Calculated properties

crystal & case & theory & remark & ΔΔE_ads vs. clean surface (positive = weaker binding) [eV] \\
\hline
CO adsorbed on Co/Si-terminated CoSi(100) precovered with 3.8 CO per nm² & slab cell with a surface area of 1.56 nm² & rev-vdW-DF2 & this method missed its lab check on clean surfaces; the clean surface's cell may differ in width & 0.01 \\